Computed values

We ran r2SCAN+rVV10 on Pt(111) on top of WP$_{2}$(111) and found that its work of separation is 3.63 J m⁻², its closest atomic contact across the interface is 2.20 angstrom and its contact potential difference Φ(Pt) − Φ(WP$_{2}$) is 1.20 eV.
When a Hf/InAs(001) Schottky junction is calculated with r²SCAN, the interfacial energy γ is -0.605 J m⁻².
When Co$_{2}$FeAl(110) on top of perovskite CaSnO$_{3}$(001) is calculated with r2SCAN+rVV10 (remark: this method failed a lab check: work of separation), the work of separation is 2.31 J m⁻².
When NaBr(110) on top of Zn$_{2}$SnO$_{4}$(010) [spinel (110)] is calculated with r2SCAN+rVV10, the work of separation is 0.855 J m⁻², the closest atomic contact across the interface is 2.21 angstrom and the interface dipole potential is -0.366 eV.
When YPO$_{4}$(100) on top of YVO$_{4}$(100) is calculated with r2SCAN+rVV10, the work of separation is 1.80 J m⁻², the closest atomic contact across the interface is 2.24 angstrom and the interface dipole potential is 0.0546 eV.
Experiment gives Ni3P (I-4) a formation enthalpy of -52.57 kcal/mol (298 K). When Ni3P in I-4 is calculated with r²SCAN, the formation energy is -0.44 eV/atom.
When the (100) surface plane of Sc$_{6}$Al$_{2}$O in Fm$\bar{3}$m is calculated with r2SCAN+rVV10, the specific surface energy is 1.48 J m⁻².
We ran r2SCAN+rVV10 on Ti(10$\bar{1}$0) on top of HgCdTe$_{2}$(001) [zincblende (100)] (remark: this method failed a lab check: work of separation) and found that its work of separation is 2.37 J m⁻².